DFT results

When a t-Hf0.5Zr0.5O2 (101) slab in vacuum (P42/nmc, 5 cation layers) (orientation referred to a 3.6 Å × 3.6 Å × 5.2 Å cell, cation planes alternately Hf and Zr, peroxide formed by adding 1 O per 45 Å² to each face) is calculated with PBEsol on r²SCAN+rVV10 geometries (remark: not checked against measurements; the bare film is only metastable), the energy change from the bare film (per O added as a peroxide, taking up O2, negative if favorable) is -0.192 eV.